Computed values

cubic Au3In8Pb in Pm-3m, cubic | r2SCAN | magnetic moment: 0.00 μB per atom
RaYMn2O6 in Pmc21 | r2SCAN | magnetic moment: 0.70 μB per atom
Sc3Co in C2/m | PBEsol | magnetic moment: 0.00 μB per atom
monoclinic Ca3CdCr8O16 in Pm, monoclinic | r2SCAN+U | magnetic moment: 0.00 μB per atom
orthorhombic LiMg5Sn3 in Imm2, orthorhombic | PBE | magnetic moment: 0.00 μB per atom
Ni7Al2O10 in P-3m1 | r2SCAN+U (remark: the magnetic order is undecided) | magnetic moment: 0.11 μB per atom
tetragonal LuAgSe2 in I41/amd, tetragonal | r2SCAN+rVV10 | magnetic moment: 0.00 μB per atom
hexagonal Li2Sb in P-62m, hexagonal | PBE | magnetic moment: 0.00 μB per atom
NaNi2S2 in I4/mmm | r2SCAN+rVV10 | magnetic moment: 0.00 μB per atom
orthorhombic EuIn2 in Cmmm, orthorhombic | PBE | magnetic moment: 2.41 μB per atom
monoclinic Ra2FeGeO6 in P21, monoclinic | r2SCAN | magnetic moment: 0.00 μB per atom
tetragonal Ba2CrO2(CO3) in P-421m, tetragonal | r2SCAN+U+rVV10 | magnetic moment: 0.00 μB per atom
LiNb3O6 in Immm | r2SCAN | magnetic moment: 0.00 μB per atom
tetragonal BaAg2Hg2S4 in P4/nbm, tetragonal | r2SCAN | magnetic moment: 0.00 μB per atom
monoclinic Ca(OH)Cl·5H2O in C2, monoclinic | r2SCAN+D3 | magnetic moment: 0.00 μB per atom
monoclinic AgCo2F6 in C2/m, monoclinic | r2SCAN+U | magnetic moment: 0.00 μB per atom
Cs2Pt in P42/mnm | PBE | magnetic moment: 0.00 μB per atom
ilmenite-type CaSnO3 | HSE06 | magnetic moment: 0.00 μB per atom
cubic FeVO4 in F-43m, cubic | r2SCAN+U | magnetic moment: 0.00 μB per atom
rhombohedral ordered Sn0.2Ge0.8Te in R3m, rhombohedral | r2SCAN+rVV10 | magnetic moment: 0.00 μB per atom
RbRh3Pb2 in P6/mmm | r2SCAN | magnetic moment: 0.00 μB per atom
tetragonal Zr2TiAg in P4/mmm, tetragonal | optB86b-vdW | magnetic moment: 0.00 μB per atom
perovskite Na2TiTeO6 | r2SCANh | magnetic moment: 0.00 μB per atom
tetragonal AgInGeS4 in I-4, tetragonal | r2SCAN+rVV10 | magnetic moment: 0.00 μB per atom
orthorhombic Cu3PSeS3 in Pmn21, orthorhombic | r2SCAN+rVV10 | magnetic moment: 0.00 μB per atom
hexagonal Zr3Ti2Bi3 in P63/mcm, hexagonal | r2SCAN | magnetic moment: 0.14 μB per atom
hexagonal ScCoNiH6 in P-6m2, hexagonal | r2SCAN | magnetic moment: 0.00 μB per atom
Mn2Ni3RuGa2 in R3m | r2SCAN | magnetic moment: 1.23 μB per atom
TmMg5Tl3 in Fmm2 | r2SCAN (remark: 4f moments left out) | magnetic moment: 0.00 μB per atom
monoclinic NiFeP2S6 in C2, monoclinic | r2SCAN+rVV10 | magnetic moment: 0.00 μB per atom
elpasolite Cs2NaYCl6 | PBE0 | magnetic moment: 0.00 μB per atom
monoclinic LiGaI3 in P21/m, monoclinic | PBE | magnetic moment: 0.00 μB per atom